Computed values

Cu3Ge (copper germanide) (space group P-6m2, hexagonal) by PW91 => density of states within about 0.4 eV of the Fermi energy 0.327 states/eV per atom